Computed values

compound; symmetry; functional; remark; result
Bi2SO6; C2/c; r²SCAN+D3(BJ); -; directionally averaged hole effective mass (harmonic mean) 1.332 mₑ
Sr5MgO6; C2/m; r²SCAN+D3(BJ)-ATM; doubtful; CBM effective mass 0.55 mₑ